DFT results

When the aqueous oxidation of the Ge-Ge bond of GeH3-GeH3 (a cluster model of germanium) by peracetic acid with HF (3 further explicit waters, etchant at 1 mol/L, its parts already together, one-step oxidation) is calculated with ωB97M-V/SMD//B3LYP-D4 (remark: this method missed its lab check; B3LYP-D4 and ωB97M-V disagree, so the saddle may be misplaced; probably too high, as this functional overestimates saddles with a long O-O bond; ωB97M-V's barriers for Ge and SiGe are far above those from measured etch rates), the gas-phase electronic part of the Gibbs energy barrier at 25 °C is 137.7 kJ/mol, the continuum solvation part of the Gibbs energy barrier at 25 °C is -23.6 kJ/mol, the zero-point part of the Gibbs energy barrier at 25 °C is -2.7 kJ/mol, the thermal enthalpy part of the Gibbs energy barrier at 25 °C is 2.0 kJ/mol and the entropic (-TΔS) part of the Gibbs energy barrier at 25 °C is 46.7 kJ/mol.
We ran ωB97M-V/SMD//B3LYP-D4 on Si-Si bond cleavage in SiF3-SiH2F (a cluster model of silicon) by HF2⁻ in aqueous solution (3 further explicit waters, etchant at 1 mol/L, associative path) (remark: this method missed its lab check) and found that its gas-phase electronic part of the Gibbs energy barrier at 25 °C is 140.7 kJ/mol, its continuum solvation part of the Gibbs energy barrier at 25 °C is -86.0 kJ/mol, its zero-point part of the Gibbs energy barrier at 25 °C is -3.0 kJ/mol, its thermal enthalpy part of the Gibbs energy barrier at 25 °C is -2.7 kJ/mol and its entropic (-TΔS) part of the Gibbs energy barrier at 25 °C is 6.0 kJ/mol.